Calculated properties

Hf3VC4 in Pm-3m; r²SCAN; average volume per atom: 11.7 A^3/atom
α-cesium tin triiodide in Pm-3m; r²SCAN; calculated lowest direct bandgap: 0.507 eV
InGa3Te4 in P3m1; PET-MAD-S 1.6+D3(BJ) (machine-learned potential); enthalpy of formation: -0.43 eV/atom
Ti3SnS8, sheet; r²SCAN; ionization potential (IP): 6.30 eV